crystal & space group & system & functional & result \\
\hline
ZnTi₂N & P6₃/mmc, #194 & Li on the Zn site, 1 in 8 & HSE06 hybrid DFT & density of states within about 0.4 eV of the Fermi level 0.381 states/eV per atom \\
β-ZnC₂O₄ & - & Ga on the Zn site, 1 in 6 & r²SCAN+D3(BJ)-ATM & calculated widest gap near the Fermi level 3.073 eV; calculated gap between filled and empty levels 0.000 eV \\
PtHf₃S₄Te₄ & P2/m, #10 & 2D slab, 1 layer & r²SCAN+D3(BJ) & cleavage energy 0.30 J/m2 \\
Ga₃BNAs₃ & P1, #1 & neutral vacant As site (next to 4 Ga), 32-atom cell, from the pure elements & PET-OMat-S (machine-learned potential) & defect formation energy 0.71 eV \\
Ti2VPd & Ama2 & - & DFT (PBEsol) & density of states within about 0.4 eV of the Fermi level 1.061 states/eV per atom \\
W₂Mo₃Al₂ & R-3m, #166 & - & r²SCAN+D3(BJ) & calculated band gap 0.00 eV \\
InK₄Br₅ & I4/m, #87 & (001) slab, 6.5 Å film & r²SCAN+D4 & surface energy 0.15 J/m2 \\
WMoSr₂O₆ & C2/m, #12 & - & PET-OMat-S (machine-learned potential) & bulk modulus 151 GPa \\
TiZr₂O₆ & P4₂/mnm, #136 & (100) slab, 9.5 Å film & HISS & ionization energy 9.30 eV \\
ZnSc₂N & Cmcm, #63 & (110) slab, 9.3 Å film & HSE12s & calculated band gap 0.00 eV \\
BiAg₅Mg₄ & P4/mmm, #123 & (110) slab, 7.1 Å film & r²SCAN+D4+SOC & work function 4.00 eV \\
FeTi₄ & I4/m, #87 & - & HSE06 hybrid DFT & calculated band gap 0.00 eV \\
AlPd₄Ca₂Ge₃ & P-4m2, #115 & neutral vacant Pd site (site 3 of 3), 30-atom cell & HSE06 hybrid DFT & density of states within about 0.4 eV of the Fermi level 0.410 states/eV per atom \\
SnNbZrS₆ & P3m1, #156 & As on the S site (site 5 of 6), 1 in 24 & r²SCAN+D3(BJ) & substitution energy 2.15 eV \\
Ca2Zn3Ga4Si & C222 & Li substituting for Ga (site 2 of 3), 1 in 12 & r2SCAN meta-GGA & substitution energy 0.22 eV \\
Mg₃BN₃ & P4/mmm, #123 & Mn on the Mg site (5-fold site), 1 in 24 & DFT (PBEsol) & net spin moment of the cell 5 μB; largest spin moment on one atom 3.649 μB \\